Calculated properties

Crystal & Symmetry & Functional & Remark & E$_{f}$ [eV atom⁻¹] \\
\hline
LiTaS3 & R3c & r2SCAN meta-GGA & - & -1.2 \\
WPdNi & No. 63 & RPA@r2SCAN & - & 0.0 \\
Mg$_{2}$YAs$_{2}$ & No. 164 & DFT (PBEsol) & - & -0.9 \\
LiZnAs & P63/mmc & WC & - & -0.4 \\
ScInS2 & P63/mmc & DFT (PBEsol) & - & -1.4 \\
Si$_{3}$Se$_{4}$ & No. 55 & r2SCAN meta-GGA & doubtful: it relaxed to a cell whose proportions differ from the given one's by over 8% & -0.1 \\
MgIrCuAl & F-43m & HSE06 hybrid DFT & - & -0.5 \\
Cs2ZrBr5I & I4mm & HSE06 hybrid DFT & - & -1.8 \\